Calculated properties

With transition-state theory on optB88-vdW//r²SCAN+rVV10, we obtain for the reaction RuO3(OH)* + H2 → (RuO3(OH)·H2)* (with its H-H bond parted) on amorphous Al2O3 with 7.2 OH per nm², carrying the product of O-H* + RuO4 → O-RuO3(OH)* (1.11 nm² supercell, gas pressure 10 Pa) (remark: not checked against measurements; one patch of a glass that a learned potential made; the slab has a lower form) an activation energy for reaction out of the adsorbed state from the Arrhenius equation at 250 °C of 0.17 eV, a log10(k/s⁻¹) from the adsorbed state at 250 °C of 9.5, a log10 of the reverse rate constant in s⁻¹ at 250 °C of -14.4 and a lg of the reactive collision probability at the surface at 250 °C of -3.1. Calculations on Al0.67Sc0.33N (wurtzite), Ga content 50% of cation sites (unstressed, one Ga24Sc16Al8N48 SQS, uniform polarity inversion across the flat-layer hexagonal state) with HSE06 on r²SCAN+rVV10 geometries (remark: not checked against measurements) yield an activation barrier for ferroelectric switching of 188.8 meV per formula unit. Calculations on a single Ag adatom at a close-packed step of Cu(100) with RPBE (remark: the same calculation in r2SCAN+rVV10 missed its lab check on metal adatoms) yield an adsorption energy at the step foot, relative to the free atom (negative = bound) of -2.156 eV. With r²SCAN ΔSCF on r²SCAN+rVV10 geometries, we obtain for a C atom (in C2H6NSi; bonded to 3 H and N) of the adsorbed product of the step O-SiH(NMe2)2* → O-SiH(NMeCH2)* + HNMe2 (earlier: SiH(NMe2)3 binds at O-H and loses NMe2 as HNMe2) on amorphous SiO2 surface with OH at an areal density of 4.1 nm⁻² (coverage 0.69 × 10¹⁴ cm⁻²) (remark: its lab check passed, but had no case like this; one small patch, and a learned potential made the glass; the surface is metastable, as it has a lower form; the product may have lower forms) a C 1s core-level binding energy (CLBE, from the surface's pre-adsorption vacuum level, aligned to one measured peak) of 291.38 eV. With TASK on r²SCAN geometries, we obtain for β-Ga2O3 (C2/m) with Ta on 2.5% of the Ga sites (9.5×10²⁰ cm⁻³) (periodic array of neutral dopants, site beside 6 O, at the undoped r2SCAN lattice, no spin-orbit coupling) (remark: not checked against measurements) a folding-corrected band slope dE/dk at the Fermi surface relative to the undoped band's of 0.95, a spectral weight of the unfolded band at the Fermi surface of 89 %, a tantalum admixture in the band at the Fermi energy of 5.7 % and a replaced-atom character of the undoped band at the Fermi surface of 1.3 %. Calculations on loss of one H atom from adsorbed C2H4 to the surface, forming CH2CH* and H*, on Si-terminated NbSi2(10-12) with harmonic transition-state theory on rev-vdW-DF2 (remark: this method missed its lab check on barriers) yield a log10 k_fwd (s⁻¹) at 200 °C of 5.5, a log10 k_fwd (s⁻¹) at 300 °C of 6.9, a log10 k_fwd (s⁻¹) at 400 °C of 7.9, a log10 of the reverse rate coefficient in s⁻¹ per surface site at 300 °C, for unit coverages of the reacting species of 4.3 and a log10 of the reactive sticking coefficient at 300 °C of -0.6. With r2SCAN, we obtain for molybdenum (Im-3m, cubic) ((112)[-1-11] shear with a fixed superimposed hydrostatic pressure of 8 GPa, other stresses relaxed to their hydrostatic values, stress and strain in excess of the hydrostatic preload) a true shear stress at a shear strain of 1.4% of 2.07 GPa, a true shear stress at a shear strain of 3.5% of 5.20 GPa, a true shear stress at a shear strain of 7% of 9.98 GPa, a true shear stress at a shear strain of 10.5% of 14.0 GPa, a true shear stress at a shear strain of 14% of 16.7 GPa and a true shear stress at a shear strain of 17.5% of 17.7 GPa. Calculations on loss of one I atom from adsorbed SiBrI2 to the surface, forming SiBrI* and I*, on Si-terminated Mo3Si(110) with harmonic transition-state theory on r²SCAN+rVV10//rev-vdW-DF2 (remark: the same calculation in rev-vdW-DF2 missed its lab check on barriers) yield a log10 k_fwd (s⁻¹) at 200 °C of 10.7, a log10 k_fwd (s⁻¹) at 300 °C of 11.0, a log10 k_fwd (s⁻¹) at 400 °C of 11.3 and a log10 of the reverse rate coefficient in s⁻¹ per surface site at 300 °C, for unit coverages of the reacting species of 11.0. Calculations on gaseous SeH(OtBu) (name: (tert-butoxo)hydridoselenium) with ωB97X-D3(BJ) yield a ZPE correction of 3.660 eV. With r²SCAN+rVV10, we obtain for a t-Hf0.5Zr0.5O2 (001) slab in vacuum (P42/nmc, 6 cation layers) (indexed on a 3.6 × 3.6 × 5.2 Å cell, Hf and Zr in alternate planes, with 1 × (3 O replaced by 2 N) on each face per 26 Å² cell) (remark: not checked against measurements; the film left that phase as it relaxed, and what it became depends on the search; the k-mesh can miss a band edge) an ionisation energy (mean of both faces) of 6.97 eV, an Eea averaged over the two sides of 3.61 eV and a calculated energy gap (counting any surface states) of 3.36 eV. Calculations on gaseous Zn(OEt)2 with PBE0-D3(BJ) yield a dipole moment μ of 1.78 D, a HOMO eigenvalue of -7.35 eV, a calculated H-L gap of 6.69 eV, a ZPVE of 366.5 kJ/mol, a S°_298 of 418 J/(mol K) and a wavenumber of the strongest IR-active mode in the harmonic approximation of 1161 cm^-1. Calculations on decohesion at a (111) layer of gallium atoms substituting for silicon in elemental silicon (Fd-3m, cubic) (Γ_Ga = 1.95 nm⁻² (1 per 4 primitive 2D cells), cell charge q = 0, cleaved between atomic planes spaced by 2.36 Å) with PBEsol on rescaled r²SCAN geometries (remark: not checked against measurements) yield a change in unrelaxed cleavage energy per Ga atom with respect to the pristine crystal of -0.57 eV, a rigid-block cohesive strength estimated at the separation of maximum traction in r2SCAN of 20.4 GPa and a relative change in peak traction compared with the pure crystal, estimated at the r2SCAN peak opening of -4.8 %.